Computed values

Q: What does PBEsol give for Pb2TiSnO6 [P4mm]?
A: The formation enthalpy is -1.9 eV per atom.

Q: What does PET-OMAD-S (machine-learned potential) give for In3YAl2N6 [Cm]?
A: The bulk modulus B0 is 141 GPa.

Q: What does PBE+D3(BJ) give for rhombohedral ZnCl₂ [R3̄m] (at a pressure of 0.5 GPa)?
A: The static εr is 9.

Q: What does GW (G₀W₀@PBE) give for trigonal Zn₃SSeTe [P3m1] (+1.5% equibiaxial strain in (0001), other strain components zero)?
A: The calculated E_gap is 0.8 eV.

Q: What does RPBE give for otavite (CdCO₃) [R3̄c]?
A: The electron effective mass is 0.58 m_0.

Task: estimate the PBEsol result for a two-dimensional (2D) nanosheet of ordered InSe₀.₅S₀.₅ (εyy = +4%, other strain components zero, y in-plane and ⊥ shortest lattice vector).
Answer: EA 4.7 eV

Task: estimate the PBEsol result for PdAuBi8 [C222] (-1.5% uniaxial strain along [010]).
Answer: maximum distance from Bi to its first-shell neighbors 3.608 Å and average transverse strain 0.490 %

Q: What does PBE give for rhombohedral Sn₂PbSi [R3m] (fixed Sn₂GeSi cell)?
A: The electronic density of states near the Fermi level (within about 0.2 eV) is 0.095 states/eV per atom.

Task: estimate the WC result for cubic TiAs [Fm3̄m] (biaxial ε∥ = -4.5%, (001) plane).
Answer: electronic density of states near the Fermi level (within about 0.2 eV) 0.669 states/eV per atom, avg. Fermi velocity vF 4.889 10⁵ m/s, E_strained − E_unstrained 86.20 meV atom⁻¹ and half-trace of the in-plane stress tensor (compression negative) -20.16 GPa

Task: estimate the LDA result for Ni6SbTe2 [I4mm] (+2% biaxial strain in the (110) plane, other dimensions held) (remark: doubtful).
Answer: E_strained − E_unstrained 10.17 meV atom⁻¹

Task: estimate the PET-MAD-S 1.6+D3(BJ) (machine-learned potential) result for trigonal BaCd₂CSe [P3m1] (remark: without LO-TO splitting).
Answer: highest optical phonon frequency at Γ 438 cm⁻¹

Task: estimate the PBE result for tetragonal Sr₂ZrSnO₆ [P4/mmm].
Answer: volume per atom 14 Å³/atom

Task: estimate the PBE result for tetragonal GeBiSbSe₄ [I4̄m2].
Answer: lattice constant a 5.807 Å, c 11.39 Å, density ρ 6.221 g/cm3 and mean nearest-neighbor separation 2.865 Å

Task: estimate the MACE-MPA-0 (machine-learned potential) result for a two-dimensional (2D) nanosheet of MoTe₂ (biaxially strained in plane by +0.8%).
Answer: E_strained − E_unstrained 1.312 meV atom⁻¹ and mean normal membrane stress (tension positive) 0.692 N/m

Q: What does MACE-MPA-0 (machine-learned potential) give for rhombohedral In₄GaAl₂Sb₇ [R3m]?
A: The formation enthalpy is -0.1 eV per atom.

Q: What does GW (G₀W₀@LDA) give for Ag3SI [R3]?
A: The calculated E_gap is 0.9 eV.
In the lab, Ag3SI (β, Pm-3m) shows an optical gap of 1.11 eV (298 K, annealed, photoacoustic spectroscopy).

Task: estimate the PBE+D3(BJ) result for Sn4S5Se3 [P3m1].
Answer: volume per atom 24 Å³/atom

Q: What does PET-OMat-S (machine-learned potential) give for tetragonal GaYN₂ [P4̄m2]?
A: The polycrystalline shear modulus in the Voigt-Reuss-Hill approximation is 34.63 GPa, the VRH Young's modulus is 94.75 GPa, the second-order elastic constant C11 is 211.4 GPa, the second-order elastic constant C12 is 52.67 GPa, the second-order elastic constant C13 is 97.98 GPa and the second-order elastic constant C33 is 156.1 GPa.

Task: estimate the PET-OMAD-S (machine-learned potential) result for rhombohedral ordered Sc₀.₅Al₀.₅N [R3̄m].
Answer: polycrystalline shear modulus in the Voigt-Reuss-Hill approximation 147.5 GPa, VRH Young's modulus 363.4 GPa, second-order elastic constant C11 449.0 GPa, second-order elastic constant C12 127.2 GPa, second-order elastic constant C13 97.33 GPa and second-order elastic constant C33 488.4 GPa

Task: estimate the PBEsol result for trigonal ordered Hf₀.₅Zr₀.₅TiNbN₃ [P3m1] (biaxial ε∥ = +2.4%, (0001) plane).
Answer: relative change in the (0001) interplanar spacing -2.307 %

Q: What does PBEsol give for rhombohedral ordered NaTa₀.₅Nb₀.₅O₃ [R3]?
A: The polycrystalline shear modulus in the Voigt-Reuss-Hill approximation is 40.82 GPa, the VRH Young's modulus is 105.4 GPa, the second-order elastic constant C11 is 211.4 GPa, the second-order elastic constant C12 is 104.4 GPa and the second-order elastic constant C13 is 31.01 GPa.

Task: estimate the PBEsol result for cadmoselite (CdSe).
Answer: lattice constant a 4.308 Å, c 7.031 Å, density ρ 5.625 g/cm3, mean nearest-neighbor separation 2.636 Å, shortest Cd nearest-neighbour distance 2.636 Å and maximum distance from Cd to its first-shell neighbors 2.642 Å
Experimentally, it has a = 4.3, c = 7.007 Å (wurtzite) and a density of 5.66 g/cm³.

Task: estimate the PBE result for rhombohedral Pb₇S₄Se₃ [R3m].
Answer: volume per atom 28 Å³/atom

Q: What does PBE give for orthorhombic HfMoO₄F₂ [Pmmm] (remark: doubtful)?
A: The formation enthalpy is -2.6 eV per atom.